Formula, Space group, System, Functional, Result
Pu2Rh2In, P4/mbm, "(100) surface, 3.7 Å film", MACE-MPA-0 (machine-learned potential), specific surface energy 1.18 J/m2
HfPdSi₂, Pmc2₁, -, r2SCAN meta-GGA, calculated VBM–CBM gap 0.00 eV